Simulation summary

compound & case & theory & remark & ¹⁷O quadrupolar coupling constant C_Q [MHz] \\
\hline
non-crystalline InGaZnO$_4$ & O atom (bonded to 1 In, 1 Ga and 1 Zn; 2.91 Å from the defect) at interstitial H (charge -1; as H on metal; nearest metals Zn at 1.7 Å, In at 1.9 Å, Zn at 2.6 Å, Zn at 3.4 Å and Ga at 3.4 Å) & HSE06 on r2SCAN geometries & such values missed their lab check; a learned potential made the glass; usually not the lowest form at this charge & 4.26 \\